Computed values

A Ga atom (bonded to 5 O; to 4 O without the defect; 3.98 Å from the defect) at an O vacancy (charge +2; the missing O was bonded to 1 In and 2 Ga; nearest metals In at 2.2 Å, Ga at 2.4 Å, Ga at 2.8 Å, In at 2.9 Å and In at 3.4 Å) in amorphous In-Ga oxide (In:Ga = 1:1) was studied in LAK on r2SCAN geometries (remark: such values missed their lab check; a learned potential made the glass; includes a lasting rearrangement of the glass), where its ⁷¹Ga QCC (C_Q) equals -19.4 MHz. Within LAK on r2SCAN geometries, a Ga atom (bonded to 4 O at 1.81 to 1.90 Å) (the 2nd highest in coupling of 3 such) in amorphous Ga-Zn-O with Ga:Zn = 1:1 (pristine structure from quench run 3) (remark: such values missed their lab check; a learned potential made the glass; the sign means little, as η is near 1) is found to have a ⁷¹Ga QCC (C_Q) of 15.6 MHz. A Ga atom (bonded to 4 O; to 5 O without the defect; 2.28 Å from the defect) at an O vacancy holding two H (charge +2; as one H on metal and a hydroxyl; the missing O was bonded to 3 Ga; nearest metals Ga at 1.8 Å, Ga at 2.3 Å, Ga at 2.7 Å, Ga at 3.0 Å and Ga at 3.0 Å) in amorphous In-Ga-O with In:Ga = 1:2 was studied in LAK on r2SCAN geometries (remark: such values missed their lab check; a learned potential made the glass), where its ⁷¹Ga QCC (C_Q) equals 24.7 MHz. A Ga atom (bonded to 4 O; to 5 O without the defect; 2.16 Å from the defect) at an O vacancy holding one H (charge +1; as H on metal; the missing O was bonded to 3 Ga; nearest metals Ga at 1.8 Å, Ga at 1.9 Å, Ga at 2.2 Å, Ga at 3.6 Å and Ga at 3.8 Å) in amorphous In-Ga-O with In:Ga = 1:5 was studied in r²SCAN (remark: such values missed their lab check; a learned potential made the glass), where its ⁷¹Ga QCC (C_Q) equals 12.1 MHz and its η (EFG) equals 0.49. Within r²SCAN, a Ga atom (bonded to 5 O; 3.24 Å from the defect) at an O vacancy holding two H (charge +2; as one H on metal and a hydroxyl; the missing O was bonded to 3 Ga; nearest metals Ga at 1.8 Å, Ga at 1.9 Å, Ga at 2.3 Å, Ga at 3.0 Å and Ga at 3.7 Å) in Ga2O3 (amorphous) (remark: such values missed their lab check; a learned potential made the glass) is found to have a ⁷¹Ga QCC (C_Q) of 8.0 MHz and a η (EFG) of 0.87. Within LAK on r2SCAN geometries, a Ga atom (neighbours O at 1.80, 1.88 and 1.92 Å; H at 1.63 Å; nearest metal In at 2.97 Å; 1.63 Å from the defect) at interstitial H (charge -1; as H on metal; nearest metals Ga at 1.6 Å, In at 2.0 Å, Zn at 3.0 Å, Ga at 3.1 Å and In at 3.5 Å) in a-InGaZnO (In:Ga:Zn = 2:3:1) (remark: such values missed their lab check; a learned potential made the glass; usually not the lowest form at this charge; includes a lasting rearrangement of the glass) is found to have a ⁷¹Ga QCC (C_Q) of 23.9 MHz and a η (EFG) of 0.74. A Ga atom (bonded to 5 O; 2.52 Å from the defect) at interstitial H (charge -1; as H on metal; nearest metals Ga at 1.6 Å, Ga at 2.1 Å, Ga at 2.5 Å, Ga at 3.0 Å and Ga at 3.7 Å) in amorphous Ga-Zn-O with Ga:Zn = 5:1 was studied in r²SCAN (remark: such values missed their lab check; a learned potential made the glass; usually not the lowest form at this charge; includes a lasting rearrangement of the glass), where its ⁷¹Ga QCC (C_Q) equals -12.3 MHz and its η (EFG) equals 0.40. A Ga atom (bonded to 4 O at 1.83 to 1.95 Å) (the 2nd highest in coupling of 3 such) in amorphous In-Ga-Zn oxide (In:Ga:Zn = 1:4:1) (defect-free, quenched sample 7) was studied in LAK on r2SCAN geometries (remark: such values missed their lab check; a learned potential made the glass), where its ⁷¹Ga QCC (C_Q) equals 19.8 MHz. Within LAK on r2SCAN geometries, a Ga atom (bonded to 4 O; 3.10 Å from the defect) at an O vacancy holding two H (charge +2; as one H on metal and a hydroxyl; the missing O was bonded to 2 Ga and 1 Zn; nearest metals Ga at 1.7 Å, Zn at 2.0 Å, Ga at 2.5 Å, Zn at 2.9 Å and Ga at 3.1 Å) in amorphous Ga-Zn-O with Ga:Zn = 2:1 (remark: such values missed their lab check; a learned potential made the glass; includes a lasting rearrangement of the glass) is found to have a ⁷¹Ga QCC (C_Q) of 11.1 MHz.